First-principles data

With r2SCAN meta-GGA, we obtain for VAlB4 (P6/mmm) a logarithmic derivative of the magnetic moment with respect to volume of 5.38 and a bulk modulus (K) of 218 GPa.
With r2SCAN meta-GGA, we obtain for rhombohedral Y5CN4 (#166) a logarithmic derivative of the magnetic moment with respect to volume of 0.81 and a bulk modulus (K) of 159 GPa.
Calculations on monoclinic Sr2YZrO6 (#14) with r2SCAN meta-GGA yield a logarithmic derivative of the magnetic moment with respect to volume of 0.32 and a bulk modulus (K) of 127 GPa.
Calculations on monoclinic AgTi2Se4 (#10) with r2SCAN meta-GGA yield a logarithmic derivative of the magnetic moment with respect to volume of 0.90 and a bulk modulus (K) of 52.4 GPa.
With r2SCAN meta-GGA, we obtain for tetragonal Hf2FeIr2CuGa2 (#115) a logarithmic derivative of the magnetic moment with respect to volume of 2.27 and a bulk modulus (K) of 181 GPa.
Calculations on Ba2V2O5 (P4/mmm) with r²SCAN+U yield a logarithmic derivative of the magnetic moment with respect to volume of 0.45 and a bulk modulus (K) of 119 GPa.
With r2SCAN meta-GGA, we obtain for hexagonal Ca2Co12As7 (#174) a logarithmic derivative of the magnetic moment with respect to volume of 1.65 and a bulk modulus (K) of 144 GPa.
Calculations on CrNi2Ir (P4/mmm) with r2SCAN meta-GGA yield a logarithmic derivative of the magnetic moment with respect to volume of 2.79 and a bulk modulus (K) of 223 GPa.
Calculations on hexagonal Lu2In (#194) with r2SCAN meta-GGA yield a logarithmic derivative of the magnetic moment with respect to volume of -4.08 and a bulk modulus (K) of 63.3 GPa.
Calculations on AuCrSnSe3 (Cmcm) with r2SCAN meta-GGA yield a logarithmic derivative of the magnetic moment with respect to volume of 0.23 and a bulk modulus (K) of 45.8 GPa.
With r²SCAN+rVV10, we obtain for monoclinic Hf2VTe4 (#12) a logarithmic derivative of the magnetic moment with respect to volume of 1.34 and a bulk modulus (K) of 60.5 GPa.
With r2SCAN meta-GGA, we obtain for trigonal Sr3AlTi2O9 (#164) a logarithmic derivative of the magnetic moment with respect to volume of 1.13 and a bulk modulus (K) of 180 GPa.